Computed values

Crystal & Space group & Theory & Remark & Relative energy vs. the wurtzite polymorph [meV per atom] \\
\hline
hexagonal gallium nitride & P-6m2 & PET-OMat-S (machine-learned potential) & - & 906.0 \\
layered hexagonal aluminum nitride & P6₃/mmc & WC & doubtful: it includes the strain energy of another functional's geometry & 98.12 \\